Computed values

When Hf substituting for Zr in La2Zr2O7 (space group Fd-3m) (1 in 8) is calculated with MACE-MPA-0 (machine-learned potential), the substitution energy is -0.74 eV. When trigonal Zr3CN2 (space group P-3m1) is calculated with PBEsol, the bulk modulus is 256 GPa. When the (001) surface of TaP4 (space group C2/c) (5.5 Å film) is calculated with PBE (remark: doubtful: it includes the strain energy of another functional's geometry), the surface energy is 0.74 J/m2. We ran MACE-MPA-0 (machine-learned potential) on a (010)-oriented surface of orthorhombic ordered Hf0.5Zr0.5O2 (space group Pmmn) (5.4 Å thick film) and found that its surface energy is 1.58 J/m2. We ran PBEsol on the (010) surface of Bi2Se3 (space group Pnma) (4.1 Å film) and found that its calculated smallest direct gap is 1.142 eV. As measured, bulk Bi2Se3 (tetradymite, R-3m) has a band gap of 0.27 eV (298 K). When hexagonal ordered InSe0.5S0.5 (space group P63mc) is calculated with PET-OMat-S+D3(BJ) (machine-learned potential), the bulk modulus is 32 GPa. When a (010)-oriented surface of monoclinic Ga2Al2N3As (space group Cm) (6.8 Å thick film) is calculated with SevenNet-0 (machine-learned potential), the surface energy is 0.37 J/m2. We ran LDA on a (110)-oriented surface of tetragonal FeCu3 (space group P4/mmm) (7.2 Å thick film) and found that its work function is 4.49 eV. When a sheet of TiPI (space group P3m1) (3 layers) is calculated with r2SCAN (remark: doubtful), the work function is 3.70 eV. When monoclinic WMo2S3Se3 (space group Cm) is calculated with PBE+D3(BJ), the mean spacing of the layers is 6.163 Å. We ran LAK on monoclinic BaPd2PSb (space group Cm) and found that its calculated band gap is 0.00 eV. When a neutral arsenic vacancy (V_As) (next to 1 Al and 3 Ga) in trigonal GaAl2As3 (space group P3m1) (24-atom supercell, referenced to the pure elements) is calculated with WC (remark: doubtful: it includes the strain energy of another functional's geometry), the formation energy is 3.04 eV.